Computed values

Calculations on Hf on Zr's site next to Mg on Zr's site in monoclinic ZrO2 [P21/c] (charge -1, spin 1/2, about C1 symmetry, nucleus: Zr with 7 O at 2.05 to 2.26 Å, 4.73 Å from the atom with the most spin) with DD-PBE0 on HSE06 geometries (remark: this charge is never the stable one; the isotropic part lacks core polarization) yield an axial ⁹¹Zr hyperfine coupling b (A∥ = a + 2b) of -0.84 MHz.